Computed values

According to DFT-r2SCAN, a Zn atom (bonded to 5 O; to 4 O without the defect; 3.43 Å from the defect) at an O vacancy holding one H (charge -1; as H on metal; the missing O was bonded to 2 In and 2 Zn; nearest metals Zn at 1.6 Å, Zn at 2.2 Å, In at 2.3 Å, In at 2.6 Å and Zn at 3.1 Å) in a-InGaZnO₄ (remark: such values missed their lab check; a learned potential made the glass; it may ionize in a larger cell; metals trap two of the electrons, and in HSE06 such forms are almost never as stable as charge +1; includes a lasting rearrangement of the glass) has a ⁶⁷Zn quadrupolar coupling constant C_Q of 24.2 MHz and a quadrupole asymmetry parameter η of 0.34.